Simulation summary

Cd4Hg2SeSTe4 [C2, No. 5] by rev-vdW-DF2 => ΔH_mix relative to Cd2HgSTe2 (Imm2) and Cd2HgSeTe2 (Imm2) -0.237 meV atom⁻¹